Calculated properties

Q: What does DFT (r2SCAN) give for the (111) intrinsic SF in a zincblende Al₀.₅In₀.₅As mixed crystal with randomly distributed alloy atoms (without solute segregation) (remark: this method missed its lab check)?
A: The areal fault energy is 25.0 mJ/m².

Q: What does RPBE-D3//r2SCAN+rVV10 give for SF₆ on fluorinated r-TiO₂(110) with terminal and bridging F densities of 5.2 and 5.2 nm⁻² (molecularly adsorbed at 0.87 per nm²) (remark: not checked against measurements; depends on the slab's thickness; the surface is metastable, as it has a lower form)?
A: The adsorption energy E_ads (negative = exothermic) is -0.19 eV.

Q: What does PBEsol on r2SCAN geometries give for La on Si's site in TiSi2 [Fddd] (rich limits set by the pure elements or spontaneous vacancies, ignoring other compounds) (remark: not checked against measurements; may not be converged with the cell's size)?
A: The La impurity formation energy in the Ti-rich limit, referenced to bulk La is 2.22 eV and the La impurity formation energy in the Si-rich limit, referenced to bulk La is 3.22 eV.

Q: What does DFT-PBEsol give for substitutional N (N_Si) in the off-centre configuration in orthorhombic lutetium monosilicide [Cmcm, no. 63] (remark: not checked against measurements)?
A: The defect formation energy relative to the lowest-energy N site at the Lu-rich limit where a native defect becomes spontaneous is 0.00 eV, the defect formation energy relative to the lowest-energy N site at the Si-rich limit where a native defect becomes spontaneous is 2.78 eV and the defect formation energy relative to the lowest-energy N site, with chemical potentials halfway between their extremes is 1.01 eV.

Task: estimate the RPBE + transition-state theory with a kT/h prefactor result for a regular Si-O bond near the interface of amorphous HfO2 on amorphous SiO2 (1.3 Å into the amorphous SiO2 from interface 1, total charge 0, reaction: Si-O + a free H atom → Si• + H-O) (remark: one path at one site in one model; the bonds that change differ from those named; the path may cross electronic states; an end point may not be fully relaxed; more than one step, with one saddle converged; not checked against measurements).
Answer: log10 kf (kf in s⁻¹, ZPE-corrected) at 125 °C -8.9 and log10 kf (kf in s⁻¹, ZPE-corrected) at 400 °C 0.3

Task: estimate the transition-state theory on rev-vdW-DF2//r2SCAN+rVV10 result for the reaction O-HfCl3* + H2O → O-HfCl2(OH)* + HCl (co-reactant's ligand exchange; following O-H* + HfCl4 → O-HfCl3* + HCl; the grafted Hf is bonded to one O and two OH of the surface) on α-Al₂O₃(0001), hydroxylated, 15.3 bridging OH groups/nm² (surface supercell of 1.37 nm²) (remark: r2SCAN+rVV10 missed its lab check on barriers; the products lie above the transition state).
Answer: log10 k (s⁻¹) for barrier crossing from the adsorbed state, 300 °C 8.3 and log10 k (s⁻¹) for barrier crossing from the adsorbed state, 400 °C 9.0

Q: What does r2SCAN-D4//PBE0-D3(BJ) give for the gas-phase reaction TaMe3 → TaMe2 + Me (remark: a ground state's spin is unsure)?
A: The bond dissociation energy at 298 K (as an enthalpy) is 298.0 kJ/mol.

Task: estimate the ωB97M-V/C-PCM//B3LYP-D4 result for the aqueous cleavage of the Si-Si bond of SiH2(SiH3)-SiH3 (a cluster model of silicon) by F⁻ (3 further explicit waters, etchant at 1 mol/L, associative path) (remark: this method missed its lab check; no saddle was found, so a constrained structure stands in for it).
Answer: ΔG(TS2, Si–Si cleavage) vs. separated reactants at 25 °C 94.7 kJ/mol

Q: What does ωB97M-V//ωB97X-D3(BJ) give for the reactant-side complex (Al(CH₃)₃ + HOSiH₂OSiH₂OH → Al(OSiH₂OSiH₂OH)(CH₃)₂ + CH₄, gas phase) (singlet; second reactant: a molecular model of a pair of neighbouring silanols; surface modeled: silica) (remark: not checked against measurements)?
A: The relative enthalpy at 298 K (vs. separated reactants) is -78.9 kJ/mol.

Task: estimate the HSE06 on r2SCAN geometries (VASP) result for Sb_Si at the ESF on the (111) plane in cubic elemental silicon [Fd3̄m, no. 227] (charge state +1) (remark: not checked against measurements).
Answer: ΔE_seg (site adjacent to the fault plane, nearest position, negative = segregation favored) 0.000 eV and E_seg at the most stable site near the fault, negative for binding -0.045 eV

Task: estimate the DFT (r2SCAN) result for an O atom (bonded to 2 In and 2 Zn; 3.32 Å from the defect) at interstitial H (charge -1; as a hydroxyl; nearest metals Ga at 2.5 Å, Ga at 2.5 Å, Ga at 2.8 Å, Ga at 2.9 Å and In at 3.0 Å) in InGaZnO₄ in the amorphous state (remark: such values missed their lab check; a learned potential made the glass; metals trap two of the electrons, and in HSE06 such forms are almost never as stable as charge +1; includes a lasting rearrangement of the glass).
Answer: ¹⁷O quadrupole coupling C_Q (eQV_zz/h) 2.16 MHz and η (EFG) 0.80

Q: What does a mean-field microkinetic model on rev-vdW-DF2 (worse than guessing on published processes) give for thermal ALD of NiSi2 on Si-terminated NiSi2(111) from NiCp(NO), then SiH4 (doses: 10 Pa for 2 s then 100 Pa for 10 s, with 5 s purges) (remark: this model missed its lab check; growth from the precursor alone may be false; the model has no sink for the precursor's carbon, so any that stays limits growth; saturation is unsure, as dense layers rebuild the surface; no growth of NiSi2, with solid SiO2 favoured; that may be false, as this functional puts deposition too far uphill; not yet steady)?
A: The net per-cycle Ni growth at 300 °C is 0.00 atoms/nm² and the net per-cycle Si growth at 300 °C is 0.00 atoms/nm².

Q: What does HSE06 ΔSCF on r2SCAN+rVV10 geometries give for an O atom (bonded to H and O, and to Al of the surface) of intact adsorbed H2O2 on bare (101̄0) face of AlN (θ = 1.08 nm⁻²) (remark: not checked against measurements; at best metastable, as a reacted form is lower; less sure, as electrons probably drifted into a level that the hole pulls down)?
A: The O 1s core-level shift (CLS) referenced to the O with H and O as bonded neighbors in isolated gas-phase H₂O₂ is -0.94 eV.

Task: estimate the hybrid DFT (HSE06) result for the (Va_Zr–Va_O) defect complex in monoclinic ordered Hf₀.₅Zr₀.₅O₂ [Pc, no. 7] (polar orthorhombic phase, Hf and Zr in alternate (001) planes, charge -1, spin 1/2, on the O site with 1 Hf and 2 Zr at a mean 2.11 Å, about C1 symmetry, nucleus: Hf with 7 O at 2.04 to 2.26 Å, 2.09 Å from the atom with the most spin) (remark: this charge is never the stable one).
Answer: net unpaired spin inside the atomic Voronoi polyhedron -0.014 electrons, net s-electron spin within the atom's projector augmented-wave sphere -0.001 electrons, PAW-sphere p spin population of the atom -0.001 electrons and integrated d spin density inside the atomic PAW sphere -0.014 electrons

Q: What does PBEsol + defect scattering theory give for interstitial C in Al4Ca [I4/mmm] (remark: not checked against measurements; may depend on the cell's size)?
A: The isotropic average of the dilute-limit defect resistivity per at.% is 48.6 μΩ cm per at.%.

Task: estimate the r2SCAN+rVV10 result for a free-standing (011) film of 8 cation layers cut from polar orthorhombic (Pca21) ZrO2 (polar axis c, with 3 NH3 taken up on each face per 38 Å² cell) (remark: not checked against measurements; it may have no barrier to the lower form; only metastable).
Answer: average Bader charge of 3-fold coordinated O on the positive polar surface -1.32 e, mean bond length ⟨d⟩ between OH and its 1 cation neighbour on the face with positive bound charge 2.06 Å and mean Bader charge on OH bonded to 1 cation at the positive polar face -0.72 e

Task: estimate the ωB97M-V/SMD//B3LYP-D4 with no outer waters result for the aqueous complexation reaction [Fe(H₂O)₆]³⁺ + C₂H₃O₂⁻ = [Fe(C₂H₃O₂)(H₂O)₅]²⁺ + H₂O (ligand, in any protonation state: acetate) (remark: this method missed its lab check; the method's mean absolute error on like measurements is 8.1 log units).
Answer: log₁₀ K_bind (25 °C) 15.6 and ΔG°_rxn(25 °C) -89.3 kJ/mol

Task: estimate the rev-vdW-DF2 result for the reaction CH3OH* + F* → CH3O* + HF* on Mo(110) precovered with 7.1 F per nm² (1.12 nm² cell) (remark: this method missed its lab check on clean surfaces' barriers; the layer rearranges into a higher form than its reference, and a lower one may exist).
Answer: activation barrier with respect to the separately adsorbed reactants 0.49 eV and transition-state destabilization relative to the clean surface, both energies referenced to the gas (positive = less stable) 0.27 eV

Task: estimate the ωB97M-V//ωB97X-D3(BJ) result for the gas-phase dissociation SiH2(OSiMe3)⁻ → SiH2⁻ + OSiMe3 (remark: not checked against measurements).
Answer: D(0 K) 4.78 eV

Task: estimate the r2SCAN-D4//ωB97X-D3(BJ) result for gaseous TaOF (name: fluorooxotantalum) (remark: not checked against measurements; lacks the spin-orbit correction).
Answer: first VDE of the corresponding monoanion 1.63 eV

Q: What does r2SCAN-D4/SMD//B3LYP-D4 give for the reaction of H₂O₂ with Y(OH)₂(H₂O)–OY(OH)₂(H₂O) (model compound for Y₂O₃) in water that cleaves the Y–O linkage but not the reagent's O–O bond (3 added explicit waters, c(etchant) = 1 mol/L, via initial addition of the new group to the metal) (remark: this method missed its lab check; the metal has fewer neighbors than in many solids, so may react far more easily than its film; the metal may hold too few waters; ωB97M-V's barriers on metals are below measured ones; forms with a further bridge, which can be much lower, were left out)?
A: The activation free energy at 25 °C (largest rise from the reactants or any earlier minimum) is 45.9 kJ/mol and the log10 of the Eyring rate constant per bond (s⁻¹) at 25 °C and 1 M etchant is 4.8.

Q: What does r2SCAN+rVV10//rev-vdW-DF2 give for the surface reaction RhCl₃(ads) + Al(ads) → RhCl₂(ads) + AlCl(ads) on Al/Rh-terminated RhAl(110) (remark: this method puts whole depositions too far uphill)?
A: The energy change of the surface reaction, each species adsorbed on its own is -1.72 eV.

Task: estimate the DFT-PBEsol result for layered hexagonal AlN alloyed with Nd (25% of the cation sublattice), flat layers imposed (relaxed lattice parameters and positions (zero stress), one Al₃₆Nd₁₂N₄₈ SQS, no configurational averaging) (remark: not checked against measurements).
Answer: a-axis lattice constant 3.544 Å and c-axis length 4.430 Å

Task: estimate the rev-vdW-DF2 result for CH3C(CH3)C(CH3)CH3 adsorbed on Ru(0001) (remark: this method missed its lab check on binding energies).
Answer: harmonic Gibbs free energy of adsorption at 10 Pa and 200 °C 0.17 eV, harmonic Gibbs free energy of adsorption at 10 Pa and 300 °C 0.46 eV and harmonic Gibbs free energy of adsorption at 10 Pa and 400 °C 0.75 eV